Au3NiSc2 in P4mm, tetragonal by r²SCAN → electric field gradient V_zz at Ni -4.85 ×10²¹ V/m², EFG asymmetry (Ni) 0.00, Ni quadrupolar coupling magnitude 19.0 MHz, frequency of the uppermost Ni NQR line 9.50 MHz
SnGeSe4 in P-42c by r2SCAN+rVV10 → electron effective mass m* 0.20 m_0
C13H7ClF3NO2S in P-1, triclinic by HSE → calculated E_gap 2.95 eV
Ag3GeTe4 in I-42m by r2SCAN+rVV10 → enthalpy of formation -0.04 eV per atom
K2PdAs2Se6 in P-3 by r2SCAN+rVV10 → hole effective mass m_h* in the (001) plane 1.3 m_0, hole effective mass along the c axis 2.4 m_0
Co2Ga3Hf3Rh in P-62m, hexagonal by r²SCAN → enthalpy of formation -0.63 eV per atom
Cl8PuSr2 in C2/m, monoclinic by r2SCAN+rVV10 → total magnetic moment per atom 0.36 μB/atom
ThCd2 in P6/mmm by r²SCAN → Th 6d partial density of states at the Fermi level per eV per Th atom 1.19, Th 5f partial density of states at the Fermi level per eV per Th atom 0.39, Cd 4d partial density of states at the Fermi level per eV per Cd atom 0.017
Ge4Ni15V in P4/mmm, tetragonal by r²SCAN → number of electrons in occupied 4p states per Ge atom 3.1, Ge 4p-band center vs. E_F (occupied states) -5.10 eV
CsCl-type YTl in Pm-3m by r²SCAN → shear modulus of elasticity 20.8 GPa, elastic modulus (E) 55.9 GPa, Poisson coefficient 0.35, volumetric mass density 9.00 g/cm3, inverse volume compressibility 60.7 GPa, universal anisotropy index A^U 2.2
CLa2N2O4Si in P21/c, monoclinic by r²SCAN → Pugh's ratio B/G 2.17, longitudinal sound velocity 5.50 km s⁻¹, speed of sound (transverse waves) 2.94 km s⁻¹, average elastic wave velocity v_m 3.28 km s⁻¹, characteristic Debye temperature Θ 411 K, glass limit of κ_lat 1.1 W/(m K)
GeSeSnTe in R3m, rhombohedral by r2SCAN+rVV10 → bulk modulus 23 GPa